Relaxed structures from a DFT study of a neutral Te atom on Si's site in clean Si(001)-2×1, with its top two layers of Ge

They can include metastable forms and reference structures, such as a clean host or a free molecule. Learned potentials proposed many of the starting structures, and made any amorphous part.

A slab (Ge32H32Si191Te), relaxed in r2SCAN+rVV10 with the first 64 atoms held:
256
Lattice="15.3748 0 0 0 15.3748 0 0 0 32.5" pbc="T T F"
H 1.133 1.922 6
H 2.711 1.922 6
H 4.977 1.922 6
H 6.554 1.922 6
H 8.82 1.922 6
H 10.398 1.922 6
H 12.664 1.922 6
H 14.242 1.922 6
H 1.133 5.766 6
H 2.711 5.766 6
H 4.977 5.766 6
H 6.554 5.766 6
H 8.82 5.766 6
H 10.398 5.766 6
H 12.664 5.766 6
H 14.242 5.766 6
H 1.133 9.609 6
H 2.711 9.609 6
H 4.977 9.609 6
H 6.554 9.609 6
H 8.82 9.609 6
H 10.398 9.609 6
H 12.664 9.609 6
H 14.242 9.609 6
H 1.133 13.453 6
H 2.711 13.453 6
H 4.977 13.453 6
H 6.554 13.453 6
H 8.82 13.453 6
H 10.398 13.453 6
H 12.664 13.453 6
H 14.242 13.453 6
Si 0 1.922 6.968
Si 3.844 1.922 6.968
Si 7.687 1.922 6.968
Si 11.531 1.922 6.968
Si 0 5.766 6.968
Si 3.844 5.766 6.968
Si 7.687 5.766 6.968
Si 11.531 5.766 6.968
Si 0 9.609 6.968
Si 3.844 9.609 6.968
Si 7.687 9.609 6.968
Si 11.531 9.609 6.968
Si 0 13.453 6.968
Si 3.844 13.453 6.968
Si 7.687 13.453 6.968
Si 11.531 13.453 6.968
Si 0 0 8.327
Si 3.844 0 8.327
Si 7.687 0 8.327
Si 11.531 0 8.327
Si 0 3.844 8.327
Si 3.844 3.844 8.327
Si 7.687 3.844 8.327
Si 11.531 3.844 8.327
Si 0 7.687 8.327
Si 3.844 7.687 8.327
Si 7.687 7.687 8.327
Si 11.531 7.687 8.327
Si 0 11.531 8.327
Si 3.844 11.531 8.327
Si 7.687 11.531 8.327
Si 11.531 11.531 8.327
Si 1.922 0 9.682
Si 5.765 0 9.687
Si 9.609 0 9.682
Si 13.453 0 9.687
Si 1.922 3.844 9.682
Si 5.766 3.844 9.687
Si 9.609 3.844 9.682
Si 13.453 3.844 9.687
Si 1.922 7.687 9.682
Si 5.765 7.688 9.687
Si 9.609 7.687 9.682
Si 13.453 7.687 9.687
Si 1.922 11.531 9.682
Si 5.766 11.531 9.687
Si 9.609 11.531 9.682
Si 13.453 11.531 9.687
Si 1.921 1.922 11.038
Si 5.765 1.922 11.047
Si 9.61 1.922 11.038
Si 13.453 1.922 11.048
Si 1.921 5.766 11.038
Si 5.766 5.766 11.047
Si 9.61 5.765 11.038
Si 13.453 5.766 11.048
Si 1.921 9.61 11.038
Si 5.766 9.609 11.047
Si 9.61 9.61 11.038
Si 13.453 9.609 11.048
Si 1.921 13.453 11.038
Si 5.766 13.453 11.047
Si 9.61 13.453 11.038
Si 13.453 13.453 11.046
Si 0.005 1.921 12.402
Si 3.837 1.921 12.4
Si 7.693 1.921 12.4
Si 11.526 1.921 12.402
Si 0.005 5.766 12.403
Si 3.838 5.766 12.401
Si 7.693 5.765 12.401
Si 11.526 5.765 12.403
Si 0.005 9.61 12.402
Si 3.838 9.611 12.4
Si 7.694 9.61 12.4
Si 11.526 9.61 12.402
Si 0.004 13.453 12.401
Si 3.838 13.452 12.401
Si 7.693 13.454 12.401
Si 11.527 13.452 12.401
Si 0.005 -0.001 13.762
Si 3.834 -0.001 13.759
Si 7.697 0.001 13.761
Si 11.524 -0.001 13.761
Si 0.004 3.843 13.761
Si 3.831 3.843 13.759
Si 7.695 3.842 13.758
Si 11.522 3.843 13.762
Si 0.009 7.688 13.762
Si 3.836 7.689 13.758
Si 7.701 7.688 13.759
Si 11.527 7.688 13.761
Si 0.007 11.532 13.761
Si 3.835 11.53 13.761
Si 7.697 11.532 13.759
Si 11.526 11.532 13.762
Si 13.451 -0.001 15.106
Si 1.918 3.842 15.137
Si 5.763 3.839 15.096
Si 9.607 3.842 15.137
Si 13.451 3.842 15.106
Si 1.925 7.69 15.137
Si 5.769 7.692 15.096
Si 9.613 7.689 15.137
Si 13.455 7.689 15.106
Si 1.92 11.533 15.137
Si 5.767 11.533 15.1
Si 9.61 11.535 15.136
Si 13.455 11.532 15.106
Si 1.921 15.371 15.136
Si 5.764 15.372 15.1
Si 9.611 15.373 15.137
Si 5.766 5.766 16.44
Si 1.907 1.918 16.501
Si 5.758 1.92 16.452
Si 9.612 1.92 16.504
Si 13.445 1.92 16.459
Si 1.914 5.766 16.501
Si 9.618 5.765 16.501
Si 13.453 5.766 16.455
Si 1.919 9.611 16.504
Si 5.773 9.611 16.452
Si 9.623 9.613 16.501
Si 13.461 9.611 16.459
Si 1.921 13.452 16.507
Si 5.765 13.453 16.454
Si 9.61 13.454 16.507
Si 13.453 13.453 16.46
Si 3.857 1.908 17.83
Si 7.657 1.901 17.83
Si 15.339 1.913 17.843
Si 3.872 5.766 17.822
Si 7.659 5.766 17.822
Si 11.56 5.763 17.843
Si 15.346 5.768 17.843
Si 3.874 9.63 17.83
Si 7.674 9.623 17.831
Si 11.567 9.618 17.843
Si 3.871 13.453 17.839
Si 7.659 13.453 17.839
Si 11.555 13.455 17.843
Si 15.351 13.451 17.843
Si 11.551 1.929 17.851
Si 15.355 9.602 17.851
Si 11.561 0.002 19.201
Si 3.836 3.844 19.177
Si 7.68 3.837 19.168
Si 15.321 3.841 19.189
Si 11.572 3.851 19.218
Si 3.851 7.694 19.169
Si 7.695 7.687 19.178
Si 11.585 7.69 19.189
Si 15.334 7.68 19.218
Si 3.892 11.539 19.21
Si 7.664 11.536 19.203
Si 11.575 11.539 19.21
Si 15.345 11.529 19.201
Si 3.867 15.37 19.203
Si 7.639 15.367 19.21
Si 15.331 15.367 19.21
Si 1.916 0.002 20.495
Si 5.764 3.683 20.527
Si 1.893 3.833 20.481
Si 9.603 3.845 20.499
Si 1.928 7.687 20.499
Si 9.638 7.698 20.482
Si 5.767 7.848 20.528
Si 1.93 11.535 20.486
Si 9.615 11.529 20.495
Si 9.601 15.371 20.486
Si 13.44 0.001 20.641
Si 5.785 11.541 20.642
Si 13.466 11.53 20.641
Si 5.747 15.365 20.642
Si 13.461 3.85 20.658
Si 13.445 7.681 20.658
Si 1.894 1.927 21.819
Si 9.615 1.919 21.817
Si 1.835 5.751 21.802
Si 9.696 5.779 21.803
Si 1.916 9.613 21.818
Si 9.638 9.605 21.819
Si 1.922 13.451 21.829
Si 9.61 13.455 21.83
Si 13.483 1.917 22.024
Si 13.422 9.614 22.024
Si 5.766 13.453 22.036
Si 13.453 13.453 22.018
Si 5.75 1.889 22.063
Te 5.766 5.765 22.13
Si 13.453 5.765 22.057
Si 5.782 9.643 22.064
Ge 11.493 2.016 23.339
Ge 0.038 9.515 23.34
Ge 7.767 1.824 23.367
Ge 0.086 1.874 23.366
Ge 3.741 2.046 23.359
Ge 11.476 5.668 23.393
Ge 0.055 5.863 23.391
Ge 7.791 9.486 23.359
Ge 3.765 9.709 23.368
Ge 11.445 9.656 23.367
Ge 3.788 13.295 23.379
Ge 11.484 13.29 23.373
Ge 0.048 13.615 23.372
Ge 7.743 13.613 23.379
Ge 3.44 5.517 23.583
Ge 8.092 6.016 23.585
Ge 0.97 11.558 24.198
Ge 8.7 11.561 24.185
Ge 2.831 15.347 24.185
Ge 10.561 15.347 24.197
Ge 8.79 3.811 24.286
Ge 2.741 7.722 24.285
Ge 0.776 3.86 24.607
Ge 10.757 7.671 24.608
Ge 0.48 0.048 25.03
Ge 11.153 3.802 25.039
Ge 0.378 7.728 25.039
Ge 11.051 11.482 25.03
Ge 8.196 0.028 25.059
Ge 3.335 11.505 25.059
Ge 3.293 3.686 25.216
Ge 8.241 7.85 25.217

A slab (Ge32H32Si191Te), relaxed in r2SCAN+rVV10 with the first 64 atoms held:
256
Lattice="15.3748 0 0 0 15.3748 0 0 0 32.5" pbc="T T F"
H 1.133 1.922 6
H 2.711 1.922 6
H 4.977 1.922 6
H 6.554 1.922 6
H 8.82 1.922 6
H 10.398 1.922 6
H 12.664 1.922 6
H 14.242 1.922 6
H 1.133 5.766 6
H 2.711 5.766 6
H 4.977 5.766 6
H 6.554 5.766 6
H 8.82 5.766 6
H 10.398 5.766 6
H 12.664 5.766 6
H 14.242 5.766 6
H 1.133 9.609 6
H 2.711 9.609 6
H 4.977 9.609 6
H 6.554 9.609 6
H 8.82 9.609 6
H 10.398 9.609 6
H 12.664 9.609 6
H 14.242 9.609 6
H 1.133 13.453 6
H 2.711 13.453 6
H 4.977 13.453 6
H 6.554 13.453 6
H 8.82 13.453 6
H 10.398 13.453 6
H 12.664 13.453 6
H 14.242 13.453 6
Si 0 1.922 6.968
Si 3.844 1.922 6.968
Si 7.687 1.922 6.968
Si 11.531 1.922 6.968
Si 0 5.766 6.968
Si 3.844 5.766 6.968
Si 7.687 5.766 6.968
Si 11.531 5.766 6.968
Si 0 9.609 6.968
Si 3.844 9.609 6.968
Si 7.687 9.609 6.968
Si 11.531 9.609 6.968
Si 0 13.453 6.968
Si 3.844 13.453 6.968
Si 7.687 13.453 6.968
Si 11.531 13.453 6.968
Si 0 0 8.327
Si 3.844 0 8.327
Si 7.687 0 8.327
Si 11.531 0 8.327
Si 0 3.844 8.327
Si 3.844 3.844 8.327
Si 7.687 3.844 8.327
Si 11.531 3.844 8.327
Si 0 7.687 8.327
Si 3.844 7.687 8.327
Si 7.687 7.687 8.327
Si 11.531 7.687 8.327
Si 0 11.531 8.327
Si 3.844 11.531 8.327
Si 7.687 11.531 8.327
Si 11.531 11.531 8.327
Si 1.922 -0.001 9.681
Si 5.766 0 9.686
Si 9.609 0 9.682
Si 13.453 0 9.686
Si 1.922 3.844 9.682
Si 5.766 3.844 9.686
Si 9.609 3.843 9.682
Si 13.453 3.843 9.687
Si 1.922 7.687 9.682
Si 5.766 7.688 9.687
Si 9.609 7.688 9.682
Si 13.453 7.687 9.687
Si 1.922 11.532 9.681
Si 5.765 11.531 9.686
Si 9.609 11.531 9.682
Si 13.453 11.531 9.687
Si 1.921 1.921 11.037
Si 5.767 1.922 11.046
Si 9.61 1.921 11.038
Si 13.453 1.921 11.047
Si 1.921 5.765 11.039
Si 5.766 5.765 11.047
Si 9.61 5.765 11.039
Si 13.453 5.765 11.048
Si 1.921 9.61 11.037
Si 5.765 9.61 11.047
Si 9.61 9.61 11.039
Si 13.453 9.609 11.047
Si 1.921 13.453 11.038
Si 5.766 13.453 11.047
Si 9.609 13.453 11.038
Si 13.452 13.454 11.046
Si 0.006 1.919 12.401
Si 3.839 1.921 12.398
Si 7.693 1.92 12.401
Si 11.527 1.921 12.402
Si 0.005 5.764 12.403
Si 3.838 5.765 12.401
Si 7.693 5.764 12.401
Si 11.526 5.765 12.402
Si 0.005 9.61 12.401
Si 3.837 9.612 12.4
Si 7.693 9.611 12.401
Si 11.526 9.61 12.403
Si 0.004 13.453 12.401
Si 3.838 13.455 12.401
Si 7.693 13.452 12.402
Si 11.526 13.454 12.401
Si 3.837 0.002 13.76
Si 7.696 -0.002 13.762
Si 11.524 0 13.761
Si 0.009 3.84 13.761
Si 3.837 3.841 13.758
Si 7.701 3.841 13.759
Si 11.527 3.843 13.761
Si 0.005 7.688 13.759
Si 3.831 7.69 13.757
Si 7.695 7.687 13.758
Si 11.522 7.688 13.761
Si 0.003 11.532 13.761
Si 3.834 11.534 13.76
Si 7.698 11.531 13.763
Si 11.525 11.534 13.761
Si 0.01 15.373 13.762
Si 1.926 0 15.138
Si 1.924 3.839 15.135
Si 5.768 3.836 15.097
Si 9.614 3.841 15.137
Si 13.456 3.84 15.106
Si 1.919 7.69 15.135
Si 5.761 7.692 15.096
Si 9.606 7.688 15.137
Si 13.451 7.689 15.103
Si 1.918 11.539 15.134
Si 5.765 11.536 15.101
Si 9.613 11.534 15.138
Si 13.45 11.532 15.109
Si 5.765 15.372 15.104
Si 9.609 15.372 15.137
Si 13.455 15.373 15.102
Si 5.763 5.763 16.437
Si 5.764 9.613 16.449
Si 1.923 1.92 16.507
Si 5.776 1.919 16.458
Si 9.623 1.918 16.503
Si 13.457 1.916 16.458
Si 1.913 5.763 16.497
Si 9.616 5.764 16.5
Si 13.453 5.766 16.451
Si 1.907 9.617 16.495
Si 9.612 9.611 16.502
Si 13.439 9.608 16.46
Si 1.927 13.457 16.508
Si 5.768 13.452 16.461
Si 9.613 13.454 16.508
Si 13.455 13.456 16.46
Si 3.877 1.902 17.838
Si 7.677 1.907 17.84
Si 11.565 1.91 17.845
Si 15.352 1.926 17.845
Si 3.867 5.759 17.819
Si 7.655 5.762 17.817
Si 11.561 5.765 17.838
Si 15.347 5.765 17.839
Si 3.859 9.624 17.82
Si 7.661 9.627 17.831
Si 15.338 9.621 17.836
Si 3.874 13.446 17.849
Si 7.665 13.452 17.843
Si 11.559 13.459 17.844
Si 15.356 13.472 17.841
Si 11.546 9.597 17.856
Si 15.341 0.014 19.215
Si 3.851 3.839 19.181
Si 7.683 3.846 19.182
Si 11.574 3.841 19.185
Si 15.315 3.847 19.206
Si 3.836 7.69 19.158
Si 7.673 7.689 19.16
Si 11.553 7.669 19.223
Si 15.312 7.694 19.184
Si 3.885 11.521 19.214
Si 7.651 11.536 19.212
Si 11.557 11.534 19.193
Si 15.333 11.549 19.191
Si 3.901 15.364 19.215
Si 7.686 15.365 19.211
Si 11.58 15.37 19.222
Si 1.937 0.002 20.488
Si 9.631 0.006 20.522
Si 1.905 3.824 20.482
Si 9.628 3.838 20.477
Si 1.896 7.703 20.462
Si 9.581 7.66 20.507
Si 5.752 7.821 20.51
Si 1.914 11.533 20.479
Si 9.608 11.535 20.492
Si 5.763 3.7 20.554
Si 13.445 11.563 20.615
Si 5.802 15.349 20.636
Si 13.464 0.032 20.665
Si 13.435 3.846 20.652
Si 13.454 7.683 20.652
Si 5.771 11.516 20.659
Si 1.915 1.917 21.839
Si 9.658 1.945 21.822
Si 9.73 5.736 21.824
Si 1.879 5.773 21.766
Si 1.93 9.608 21.812
Si 9.629 9.598 21.795
Si 1.931 13.451 21.817
Si 9.626 13.442 21.855
Si 13.43 5.766 22.046
Si 13.47 9.646 21.974
Si 5.799 13.434 22.039
Si 13.448 13.471 22.021
Si 5.811 1.869 22.052
Si 13.376 1.948 22.066
Te 5.919 5.776 22.146
Si 5.82 9.593 22.064
Ge 7.813 1.996 23.35
Ge 3.798 9.464 23.347
Ge 11.504 9.584 23.299
Ge 0.054 9.772 23.345
Ge 3.805 1.75 23.359
Ge 0.022 2.061 23.361
Ge 11.399 2.074 23.424
Ge 0.051 5.633 23.354
Ge 11.478 5.812 23.431
Ge 3.576 5.891 23.445
Ge 7.84 9.563 23.391
Ge 7.76 13.232 23.411
Ge 0.061 13.332 23.351
Ge 3.804 13.578 23.352
Ge 11.504 13.677 23.413
Ge 8.376 5.315 23.798
Ge 0.969 0.015 24.198
Ge 0.951 7.709 24.187
Ge 2.88 11.526 24.187
Ge 10.57 11.611 24.201
Ge 8.736 15.299 24.176
Ge 2.829 3.75 24.257
Ge 8.964 7.602 24.366
Ge 11.066 0.151 25.016
Ge 10.914 3.936 25.033
Ge 11.318 7.787 24.998
Ge 0.518 11.544 25.04
Ge 0.462 3.84 25.062
Ge 3.317 7.738 25.097
Ge 8.217 11.414 25.066
Ge 3.338 15.35 25.051
Ge 8.239 3.499 25.333

A slab (Ge32H32Si191Te), relaxed in r2SCAN+rVV10 with the first 64 atoms held:
256
Lattice="15.3748 0 0 0 15.3748 0 0 0 32.5" pbc="T T F"
H 1.133 1.922 6
H 2.711 1.922 6
H 4.977 1.922 6
H 6.554 1.922 6
H 8.82 1.922 6
H 10.398 1.922 6
H 12.664 1.922 6
H 14.242 1.922 6
H 1.133 5.766 6
H 2.711 5.766 6
H 4.977 5.766 6
H 6.554 5.766 6
H 8.82 5.766 6
H 10.398 5.766 6
H 12.664 5.766 6
H 14.242 5.766 6
H 1.133 9.609 6
H 2.711 9.609 6
H 4.977 9.609 6
H 6.554 9.609 6
H 8.82 9.609 6
H 10.398 9.609 6
H 12.664 9.609 6
H 14.242 9.609 6
H 1.133 13.453 6
H 2.711 13.453 6
H 4.977 13.453 6
H 6.554 13.453 6
H 8.82 13.453 6
H 10.398 13.453 6
H 12.664 13.453 6
H 14.242 13.453 6
Si 0 1.922 6.968
Si 3.844 1.922 6.968
Si 7.687 1.922 6.968
Si 11.531 1.922 6.968
Si 0 5.766 6.968
Si 3.844 5.766 6.968
Si 7.687 5.766 6.968
Si 11.531 5.766 6.968
Si 0 9.609 6.968
Si 3.844 9.609 6.968
Si 7.687 9.609 6.968
Si 11.531 9.609 6.968
Si 0 13.453 6.968
Si 3.844 13.453 6.968
Si 7.687 13.453 6.968
Si 11.531 13.453 6.968
Si 0 0 8.327
Si 3.844 0 8.327
Si 7.687 0 8.327
Si 11.531 0 8.327
Si 0 3.844 8.327
Si 3.844 3.844 8.327
Si 7.687 3.844 8.327
Si 11.531 3.844 8.327
Si 0 7.687 8.327
Si 3.844 7.687 8.327
Si 7.687 7.687 8.327
Si 11.531 7.687 8.327
Si 0 11.531 8.327
Si 3.844 11.531 8.327
Si 7.687 11.531 8.327
Si 11.531 11.531 8.327
Si 1.922 0.001 9.68
Si 5.765 0 9.687
Si 9.609 0 9.682
Si 13.453 0 9.687
Si 1.922 3.844 9.681
Si 5.765 3.843 9.687
Si 9.609 3.843 9.682
Si 13.453 3.843 9.687
Si 1.922 7.687 9.681
Si 5.765 7.687 9.687
Si 9.609 7.688 9.682
Si 13.453 7.688 9.687
Si 1.922 11.531 9.681
Si 5.765 11.531 9.687
Si 9.609 11.531 9.682
Si 13.453 11.531 9.687
Si 1.922 1.922 11.037
Si 5.764 1.921 11.048
Si 9.609 1.921 11.038
Si 13.454 1.922 11.047
Si 1.922 5.765 11.037
Si 5.764 5.765 11.047
Si 9.609 5.765 11.038
Si 13.454 5.765 11.047
Si 1.922 9.609 11.037
Si 5.764 9.609 11.048
Si 9.609 9.61 11.039
Si 13.454 9.61 11.048
Si 1.923 13.454 11.035
Si 5.764 13.453 11.048
Si 9.609 13.453 11.038
Si 13.454 13.453 11.049
Si 0.007 1.921 12.4
Si 3.836 1.922 12.402
Si 7.692 1.92 12.401
Si 11.526 1.921 12.401
Si 0.007 5.764 12.401
Si 3.837 5.765 12.402
Si 7.692 5.765 12.401
Si 11.526 5.765 12.4
Si 0.008 9.61 12.402
Si 3.837 9.61 12.403
Si 7.692 9.61 12.402
Si 11.526 9.611 12.402
Si 0.01 13.454 12.4
Si 3.835 13.454 12.402
Si 7.692 13.453 12.401
Si 11.526 13.453 12.401
Si 0.016 0 13.76
Si 3.833 0 13.762
Si 7.696 -0.001 13.762
Si 11.526 0 13.761
Si 0.01 3.842 13.759
Si 3.829 3.843 13.762
Si 7.69 3.842 13.759
Si 11.522 3.843 13.759
Si 0.015 7.686 13.759
Si 3.834 7.687 13.76
Si 7.695 7.687 13.759
Si 11.527 7.688 13.758
Si 0.013 11.533 13.759
Si 3.827 11.533 13.761
Si 7.691 11.532 13.761
Si 11.521 11.533 13.762
Si 1.924 0.002 15.146
Si 1.918 3.842 15.144
Si 5.76 3.841 15.102
Si 9.605 3.839 15.132
Si 13.454 3.839 15.098
Si 1.925 7.686 15.144
Si 5.765 7.688 15.1
Si 9.612 7.69 15.132
Si 13.46 7.688 15.097
Si 1.919 11.53 15.148
Si 5.757 11.539 15.099
Si 9.605 11.535 15.137
Si 13.457 11.538 15.095
Si 5.764 15.373 15.101
Si 9.611 15.373 15.137
Si 13.46 15.37 15.098
Si 13.462 1.916 16.447
Si 13.466 5.763 16.445
Si 5.752 9.615 16.443
Si 13.467 9.616 16.44
Si 1.922 1.924 16.517
Si 5.757 1.919 16.453
Si 9.607 1.921 16.503
Si 1.923 5.764 16.512
Si 5.756 5.765 16.451
Si 9.608 5.764 16.492
Si 1.922 9.604 16.516
Si 9.609 9.61 16.5
Si 1.921 13.454 16.512
Si 5.76 13.456 16.458
Si 9.607 13.454 16.508
Si 13.457 13.453 16.456
Si 7.654 1.907 17.834
Si 11.564 1.902 17.825
Si 15.346 1.916 17.849
Si 7.66 5.764 17.824
Si 11.562 5.759 17.813
Si 15.35 5.762 17.848
Si 3.872 9.608 17.85
Si 7.649 9.625 17.82
Si 11.571 9.631 17.815
Si 15.345 9.602 17.848
Si 3.867 13.459 17.849
Si 7.657 13.464 17.84
Si 11.559 13.453 17.837
Si 15.348 13.453 17.848
Si 3.871 1.927 17.854
Si 3.87 5.761 17.85
Si 11.609 7.695 19.144
Si 3.873 0.007 19.212
Si 7.634 0 19.218
Si 3.908 3.847 19.223
Si 7.623 3.842 19.179
Si 11.631 3.836 19.168
Si 15.349 3.839 19.207
Si 3.879 7.681 19.209
Si 7.588 7.695 19.168
Si 15.319 7.679 19.214
Si 3.89 11.534 19.205
Si 7.651 11.537 19.189
Si 11.584 11.535 19.201
Si 15.342 11.526 19.203
Si 11.551 15.367 19.203
Si 15.317 15.372 19.216
Si 9.637 3.666 20.348
Si 9.608 7.852 20.314
Si 1.907 0.004 20.489
Si 9.596 0.003 20.495
Si 1.937 3.836 20.489
Si 1.913 7.687 20.484
Si 1.928 11.528 20.484
Si 9.613 11.55 20.462
Si 5.78 11.541 20.635
Si 13.466 11.526 20.646
Si 13.422 15.367 20.646
Si 5.748 0.019 20.658
Si 5.789 3.843 20.684
Si 13.476 3.826 20.661
Si 5.748 7.679 20.673
Si 13.425 7.676 20.658
Si 1.923 1.92 21.837
Si 1.918 5.764 21.81
Te 9.573 5.775 21.84
Si 1.917 9.607 21.821
Si 9.602 9.642 21.807
Si 9.597 13.448 21.825
Si 1.913 13.451 21.813
Si 9.58 1.897 21.863
Si 13.425 1.904 22.041
Si 13.435 5.747 22.048
Si 5.757 9.623 22.016
Si 13.439 9.602 22.027
Si 13.432 13.445 22.029
Si 5.762 13.46 22.018
Si 5.818 1.923 22.071
Si 5.792 5.768 22.083
Ge 7.739 9.492 23.339
Ge 0.041 1.773 23.367
Ge 7.794 2.001 23.422
Ge 3.806 2.071 23.37
Ge 11.45 2.07 23.386
Ge 3.772 5.636 23.36
Ge 0.063 5.882 23.355
Ge 0.048 9.462 23.363
Ge 11.45 9.695 23.359
Ge 3.784 9.756 23.367
Ge 3.778 13.333 23.351
Ge 11.452 13.313 23.375
Ge 0.046 13.579 23.354
Ge 7.726 13.624 23.374
Ge 11.621 5.503 23.655
Ge 7.595 5.675 23.723
Ge 2.871 0.019 24.198
Ge 10.502 0 24.19
Ge 0.97 3.822 24.207
Ge 10.514 7.637 24.212
Ge 2.864 7.697 24.201
Ge 0.966 11.524 24.194
Ge 8.643 11.56 24.189
Ge 8.157 0.078 25.003
Ge 0.498 7.673 25.048
Ge 8.183 7.717 25.032
Ge 3.33 11.549 25.047
Ge 11.002 11.501 25.04
Ge 0.504 15.36 25.049
Ge 8.227 3.767 25.111
Ge 3.337 3.852 25.059
Ge 10.902 3.726 25.165
